DFT results

crystal	space group	system	method	N(E) within ~0.4 eV of E_F [states/eV per atom]
PtCuTe₄	P2/m	-	SCAN+rVV10	0.484
Ag5BiTe6	C2/m	neutral Te interstitial, 36-atom cell	rMS-RPBEl	0.462